DFT results

## hydroxylated (111) surface of bixbyite-type Y2O3 with a bridging OH coverage of 3.1 nm⁻², surface Y atom (bonded to 6 O; 1.6 Å below the surface's top heavy atom; one of 13 alike)
r2SCAN+rVV10 results
shortest bond length Y-O: 2.23 Å
longest bond length Y-O: 2.80 Å